Simulation summary

formula  space group  theory  remark  formation energy per atom [eV per atom]
PdHfTe4  P2/m, #10  LAK  doubtful: it includes the strain energy of another functional's geometry  -0.45
Ga3In4N7  R3m, #160  PBE+D3  doubtful: it includes the strain energy of another functional's geometry  -0.25
MoW  I41/amd, #141  DFT (PBEsol)  -  0.00
SnGe7Pb4  Cm  DFT-LDA  -  0.19
Hg3SSeTe  Imm2  PET-OMat-S (machine-learned potential)  -  0.01
Co2BaF8  I4/mmm, #139  PBE+U  -  -2.73
PbCdTe2  Pmn21  rev-vdW-DF2  -  -0.23
Ge2Sc2S5  P-3m1, #164  DFT-LDA  -  -1.30
WTaN2  P4/mmm, #123  PET-OMat-S (machine-learned potential)  -  -0.35
Sn2NCl  R-3m, #166  PET-OMAD-S (machine-learned potential)  -  -0.05
Sn3C2Ge  P3m1, #156  PBE+SOC  -  0.74
Ge2ZnO3  C2/m, #12  r2SCAN meta-GGA  -  -1.25